Calculated properties

r2SCAN run on InGaZnO4 (amorphous), O atom (neighbours Ga at 1.91 Å (which has 4 O), Ga at 1.94 Å (4 O), In at 2.20 Å (5 O), Zn at 2.24 Å (4 O); 3.59 Å from the defect) at an O vacancy (charge 0; the missing O was bonded to 1 In, 1 Ga and 2 Zn; nearest metals Ga at 1.7 Å, Zn at 1.8 Å, Zn at 2.3 Å, In at 2.4 Å and Zn at 3.2 Å) (remark: such values missed their lab check; a learned potential made the glass) finished: ¹⁷O quadrupolar coupling constant C_Q = 3.16 MHz, EFG tensor asymmetry = 0.83